DFT results

Mg3ZnO4 (magnesium zinc oxide) [#12] was studied in GW (G0W0 from PBE), where its computed minimum direct energy gap equals 5.912 eV.
A sheet of NbOBrI was studied in DFT-PBEsol, where its computed minimum direct energy gap equals 0.901 eV.
Within PBE0@PBE, Ca2CdSnCl8 (calcium cadmium tin chloride) [#99] is found to have a computed minimum direct energy gap of 4.218 eV.
zinc-blende germanium carbide was studied in PBE+SOC, where its computed minimum direct energy gap equals 3.424 eV.